Simulation summary

[DFT (PBEsol)] InPO4 in C2221: aggregate compressional wave velocity VP = 2.331 km/s, speed of sound (shear waves, polycrystal) = 1.559 km/s, elastic Debye temperature θD = 203.3 K